HSE06+D3 run on InGaAl4Se6 [Cm, monoclinic] finished: computed band gap = 2.40 eV
PET-OMat-S (machine-learned potential) run on CaThI6 [R-3, rhombohedral], neutral interstitial Ca (Ca_{i}), 32-atom supercell, elemental reference states finished: ΔEf = -0.85 eV
rVV10 run on B2 uranium antimonide(110) slab, thickness t = 10.4 Å finished: magnetization M = 1.52 Bohr magnetons per atom
PBEsol run on Ag2Zn3Al2 [C2/m, monoclinic] finished: average DOS within approximately ±0.4 eV of the Fermi level = 0.306 states/eV per atom
HSE12s+SOC run on Li2MgIn [Fm-3m], (110) surface, 14.1 Å film (remark: doubtful: it includes the strain energy of another functional's geometry) finished: E_surf = 0.71 J/m2
HSE06 run on K2AgVS4(010) slab [Fddd, orthorhombic], thickness t = 6.4 Å finished: computed band gap = 2.31 eV
AM05 run on Ca2Pt4ZnSn3 [P-4m2, tetragonal], neutral interstitial Zn (Zn_{i}), 30-atom supercell, elemental reference states (remark: doubtful: it includes the strain energy of another functional's geometry) finished: ΔEf = 0.86 eV
r2SCAN run on Mg2Cd2Hg4Te7Se [I4mm, tetragonal] (remark: doubtful: the cell and its end members may not have kept one structure) finished: energy of mixing ΔE_mix (reference states: MgCdHg2Te4 and MgCdHg2Se4, both in space group P4mm) = 17.94 meV atom⁻¹
r2SCAN+SOC run on YSc2Al [P4/mmm, tetragonal], La-on-Y substitution (La_{Y}), 1 out of 8 finished: average DOS within approximately ±0.4 eV of the Fermi level = 1.172 states/eV per atom
HSE06 run on InSbSSe2, neutral vacant In site (Va_{In}) in a sheet, cell size N_atoms = 35 finished: computed ε(lowest unoccupied) − ε(highest occupied) = 0.000 eV
PBEsol run on CaNbSi2O7 [C2, monoclinic], neutral interstitial F atom (F_{i}), cell size N_atoms = 33 finished: average DOS within approximately ±0.4 eV of the Fermi level = 0.513 states/eV per atom
r2SCAN run on TaReSi [P-62m], (10-10) surface, 11.8 Å film finished: mean distance to the closest neighbouring atom = 2.510 Å, film thickness t from the outermost nuclear positions = 10.31 Å, minimum nearest-neighbour distance = 2.348 Å
HISS run on TiTa2Nb3C3 [R3, rhombohedral], neutral vacant Ta site (Va_{Ta}) (site 2 of 2), cell size N_atoms = 36 finished: average DOS within approximately ±0.4 eV of the Fermi level = 0.365 states/eV per atom
r2SCANh run on Ag2Cu2TiS4 [I-42m], Hf substituting for Ti, 1 in 4 finished: computed largest energy gap near the Fermi level = 2.449 eV, computed ε(lowest unoccupied) − ε(highest occupied) = 2.449 eV
r2SCAN run on La3TiBi5 [P63/mcm, hexagonal] finished: average DOS within approximately ±0.4 eV of the Fermi level = 0.411 states/eV per atom
r2SCAN run on rock salt strontia [Fm-3m, cubic], Ca-on-Sr substitution (Ca_{Sr}), 1 out of 16 finished: lattice parameter a = 5.149 Å, average bond length at the dopant site (6 nearest neighbors) = 2.507 Å, change in average atomic volume = -1.199 %